When the (001) surface of Fe3Co2Ni7 (space group C2) (12.1 Å film) is calculated with DFT (PBEsol), the DOS within ~0.2 eV of E_F is 0.892 states/eV per atom and the highest spin magnetic moment among all atomic sites is 2.823 μB.
We ran PBEsol+D3(BJ) on HgZnO2(110) (space group I-42d, tetragonal) (film thickness 3.5 Å) and found that its IP is 5.77 eV.
We ran DFT (PBEsol) on UMn4P2 (space group P42/mnm) and found that its DOS within ~0.4 eV of E_F is 1.508 states/eV per atom.
We ran PBEsol+DMFT on a Zn dopant on a Fe site in FePt6Cu (space group P4/mmm, tetragonal) (on 1 of 4 sublattice sites) and found that its maximum dynamically screened moment of a d shell in the paramagnetic state is 2.852 μB and its highest instantaneous on-site magnetic moment of the d electrons is 3.001 μB.